First-principles data

amorphous SiO2 with 4.1 OH per nm², band of the antisymmetric Mo-Cl stretch of Cl bonded to Mo (one mode per cell) at the reacting site after the step O-H* + (O)2MoCl3* → (O)3MoCl2* + HCl (earlier: MoCl5 binds at O-H and loses Cl as HCl, then the grafted group loses Cl as HCl to another O-H), 1.5 nm² cell / rev-vdW-DF2 (remark: one small patch, and a learned potential made the glass; the product may have lower forms) / average length of the stretching bonds 2.274 angstrom